At the DFT (r2SCAN) level, interstitial C next to interstitial H in 4H-SiC (space group P63mc) (4H polytype, charge -1, C1 symmetry, local vibrational mode: the 4th highest of 7 found about its light atoms, a bend or wag of H across its bond to C) (remark: further local modes may be missing) shows a KE(defect H)/KE(mode) of 0.85, a modal kinetic energy fraction (one C at 1.46 Å from the defect C) of 0.04 and a vibration angle of the defect's H atom with respect to the c-axis of 71 °. According to DFT (r2SCAN), the N(O)–N(O) center in monoclinic HfO2 (space group P2_1/c) (charge +4, at a 3-fold site of O, C1 symmetry, local vibrational mode: the only one, mainly a stretch of N-N) has a mode kinetic energy fraction on one of the two defect N atoms of 0.50 and a proportion of the vibrational mode's kinetic energy carried by the other atom of the defect's N pair of 0.50. At the DFT (r2SCAN) level, the Si(Ga)–N(i) center in wurtzite GaN (charge 0, Cs symmetry, local vibrational mode: the 5th highest of 11) (remark: may lie within the host's longitudinal optical band) shows a fractional contribution to the mode's kinetic energy from the larger contributor of 2 nitrogen atoms 1.79 Å from the defect's silicon of 0.43, a KE(N)/KE(mode) for N at 1.79 Å from defect Si (lower ratio of 2 such atoms) of 0.18, a KE(defect Si)/KE(mode) of 0.11, a normalized kinetic energy distribution (KED) weight in the mode for a neighboring N atom 1.77 Å away from the defect's Si of 0.04 and a KE(defect N)/KE(mode) of 0.03. According to DFT (r2SCAN), C on Si's site next to Ge on Si's site in α-quartz SiO2 (space group P3221) (charge 0, C1 symmetry, local vibrational mode: the 4th highest of 5, in a phonon gap) has a KE(O)/KE(mode) for O at 1.40 Å from defect C (lower ratio of 2 such atoms) of 0.03, a fraction of the mode's kinetic energy on a nearby Si atom (3rd largest contribution among 3 such atoms) of 0.03 and a vibration angle of the defect's C atom with respect to the c-axis of 71 °.